Computed values

According to DFT (PBE), ScTaO4 [C2/c] has a computed energy gap of 3.76 eV.

According to PBE0@PBE, KAlGeO4 [P31c] has a computed energy gap of 6.47 eV.

According to PBE0@PBE, MgPbGe2N4 [Cm] (at 2 GPa) has a computed energy gap of 2.70 eV.

At the HSEsol level, Bi2AlFeO6 [R3] (-1.5% uniaxial strain along [0001]) (remark: not the ground state) shows a computed energy gap of 3.11 eV.

In the lab, BN (hexagonal, P63/mmc) shows a band gap of 6.0 eV (direct). At the B3LYP level, w-BN [P63mc] shows a computed energy gap of 7.29 eV.

According to DFT (PBEsol), Hf5TiN6 [P4/mmm] (-2% uniaxial strain along [100]) has a computed energy gap of 0.00 eV.

According to DFT (PBEsol), a sheet of Sn2SSe3 (remark: doubtful: the cells may differ in a second way, such as a distortion that only some of them made, so their differences needn't come from the stated change) has a computed energy gap of 0.77 eV.

At the HSEsol level, a sheet of WSSe shows a computed energy gap of 2.14 eV.